Calculated properties

1. Pt₈Ti (I4/mmm), dilute limit of Ba doping: r2SCAN (remark: it replaces Ti) dissolution energy at saturation 4.83 eV, solute-induced volume change 17.2 Å³ per solute atom
2. BaAgAs (P63/mmc), neutral As vacancy, As-rich: r²SCAN+rVV10 (remark: ends as Ag on As's site beside a vacancy of Ag) energy of formation 2.96 eV
3. UOSe(0 0 1) (P4/nmm), outermost layer Se, subsurface U: r2SCAN E_surf 0.28 J/m²
4. UAuRbSe₃(1 3 0) (Cmcm), outermost layer Au, subsurface Rb: r²SCAN+rVV10 magnetization integrated within the sphere around each topmost U atom 2.01 Bohr magnetons